{"formula": "cubic ZrCu₂Hg", "sg": "#225", "case": "with the lattice vectors of ZrCu₂Zn", "xc": "r2SCAN+SOC", "computed band-gap energy [eV]": 0.00}
{"formula": "rhombohedral GeSe₂", "sg": "#166", "case": "with the lattice vectors of PtSe₂", "experimental value": "unstrained GeSe2 (amorphous): optical gap = 2.2 eV (optical absorption)", "xc": "HSE12s", "computed band-gap energy [eV]": 0.00}
{"formula": "CaLiIn5", "sg": "P4/mmm", "case": "on the lattice of CaZnIn5", "xc": "DFT (PBEsol)", "computed band-gap energy [eV]": 0.00}
{"formula": "AgCuGa2Te3S", "sg": "Cm", "case": "-1.5% biaxial strain in the (001) plane", "xc": "HSE06 hybrid DFT", "computed band-gap energy [eV]": 0.68}